First-principles data

Task: estimate the r2SCAN result for Au1 Si1 Th1 in No. 187.
Answer: DOS at the Fermi level (SOC included) 0.74 per eV per atom

Q: What does r2SCAN give for Sc3AuC in P-6?
A: The DOS at the Fermi level (SOC included) is 0.79 per eV per atom.

Task: estimate the r2SCAN result for Rh1 Sb1 Ta6 in No. 200.
Answer: DOS at the Fermi level (SOC included) 0.96 per eV per atom

Q: What does r2SCAN give for RuRh5Pt2 in I4/mmm?
A: The DOS at the Fermi level (SOC included) is 1.10 per eV per atom and the atomisation energy per atom including spin-orbit effects is 5.36 eV/atom.

Q: What does r2SCAN give for Al3 Au3 Sr1 in No. 59?
A: The DOS at the Fermi level (SOC included) is 0.30 per eV per atom.

Task: estimate the r2SCAN result for Mg3Rh2Au in P4/mmm.
Answer: DOS at the Fermi level (SOC included) 0.30 per eV per atom

Task: estimate the r2SCAN result for Ba2 Cu1 Ge4 Pt3 in No. 115.
Answer: DOS at the Fermi level (SOC included) 0.52 per eV per atom

Q: What does r2SCAN give for Au2 Ge1 Mg5 in No. 55?
A: The DOS at the Fermi level (SOC included) is 0.28 per eV per atom.

Q: What does r2SCAN give for Fe1 Mn1 Pt2 in No. 123?
A: The DOS at the Fermi level (SOC included) is 0.38 per eV per atom and the atomisation energy per atom including spin-orbit effects is 5.05 eV/atom.

Task: estimate the r2SCAN result for B12 Hf1 Nb8 in No. 71.
Answer: DOS at the Fermi level (SOC included) 0.24 per eV per atom and atomisation energy per atom including spin-orbit effects 7.11 eV/atom

Q: What does r²SCAN+rVV10 give for Ni1 Te5 in No. 65?
A: The DOS at the Fermi level (SOC included) is 0.40 per eV per atom.

Q: What does r2SCAN give for La1 Mg1 Sn1 in No. 194?
A: The DOS at the Fermi level (SOC included) is 0.22 per eV per atom.